Calculated properties

Q: What does DFT (r2SCAN) give for the (100) surface of Zr2MoGe2 (space group P4/mbm) (6.8 Å film)?
A: The near-Fermi-level density of states (DOS, window half-width ≈ 0.2 eV) is 0.953 states/eV per atom.

Task: estimate the TM result for a film with its surfaces parallel to the (001) planes of Co2Ag2Cu (about 11 Å thick (on the ordered crystal's own axes), with In for the outermost Ag).
Answer: near-Fermi-level density of states (DOS, window half-width ≈ 0.2 eV) 0.842 states/eV per atom, degree of spin polarisation around EF -55.13 % and maximum local spin moment 1.792 μB

Q: What does DFT (r2SCAN) give for a (10-10)-oriented MgRuAs surface (space group #189) (5.8 Å film)?
A: The near-Fermi-level density of states (DOS, window half-width ≈ 0.2 eV) is 0.673 states/eV per atom.

Task: estimate the DFT-LDA result for a (11-20)-oriented Li2UN2 surface (space group #164) (8.6 Å film).
Answer: near-Fermi-level density of states (DOS, window half-width ≈ 0.2 eV) 1.069 states/eV per atom, degree of spin polarisation around EF 47.71 % and maximum local spin moment 1.435 μB

Task: estimate the DFT (r2SCAN) result for the (110) surface of Heusler HfPd2Sn (space group Fm-3m) (9.2 Å film).
Answer: near-Fermi-level density of states (DOS, window half-width ≈ 0.2 eV) 0.540 states/eV per atom

Q: What does DFT-LDA give for a (110) film of MgZrPd2 (about 9 Å thick, with Zn for the outermost Mg) (remark: doubtful)?
A: The near-Fermi-level density of states (DOS, window half-width ≈ 0.2 eV) is 0.661 states/eV per atom.

Task: estimate the DFT (PBEsol) result for a film with its surfaces parallel to the (100) planes of NiHfAs2 (about 10 Å thick (on the ordered crystal's own axes)).
Answer: near-Fermi-level density of states (DOS, window half-width ≈ 0.2 eV) 0.706 states/eV per atom

Q: What does DFT (r2SCAN) give for a (110)-oriented MnRhNiAl surface (space group #216) (4.1 Å film)?
A: The near-Fermi-level density of states (DOS, window half-width ≈ 0.2 eV) is 0.426 states/eV per atom, the degree of spin polarisation around EF is 9.86 % and the maximum local spin moment is 3.999 μB.

Task: estimate the DFT (r2SCAN) result for a (110)-oriented Ta5W4Pd surface (space group #123) (9.1 Å film).
Answer: near-Fermi-level density of states (DOS, window half-width ≈ 0.2 eV) 0.704 states/eV per atom

Q: What does hybrid DFT (HSE06) give for a film with its surfaces parallel to the (11-20) planes of Co2NiSi3 (about 8 Å thick ({110} on the underlying cubic axes), with Mn for the outermost Co)?
A: The near-Fermi-level density of states (DOS, window half-width ≈ 0.2 eV) is 0.312 states/eV per atom.

Q: What does DFT-LDA give for the (110) surface of Mg4AgIn5 (space group P4/mmm) (6.8 Å film) (remark: doubtful)?
A: The near-Fermi-level density of states (DOS, window half-width ≈ 0.2 eV) is 0.479 states/eV per atom.

Task: estimate the DFT (PBEsol) result for a (110)-oriented ErZn2 surface (space group #74) (3.7 Å film) (remark: doubtful).
Answer: near-Fermi-level density of states (DOS, window half-width ≈ 0.2 eV) 2.947 states/eV per atom

Q: What does hybrid DFT (HSE06) give for a (110)-oriented HfNbTi3C5 surface (space group #107) (6.6 Å film)?
A: The near-Fermi-level density of states (DOS, window half-width ≈ 0.2 eV) is 0.131 states/eV per atom.

Q: What does DFT-LDA give for a (110) film of TiNb (about 10 Å thick, with Ta for the outermost Nb)?
A: The near-Fermi-level density of states (DOS, window half-width ≈ 0.2 eV) is 1.752 states/eV per atom.

Q: What does DFT (PBEsol) give for a (010)-oriented LaPtAuAl5 surface (space group #44) (10.9 Å film) (remark: doubtful)?
A: The near-Fermi-level density of states (DOS, window half-width ≈ 0.2 eV) is 0.451 states/eV per atom.

Task: estimate the rev-vdW-DF2 result for a (101)-oriented Hf3Si2 surface (space group #127) (6.4 Å film).
Answer: near-Fermi-level density of states (DOS, window half-width ≈ 0.2 eV) 0.859 states/eV per atom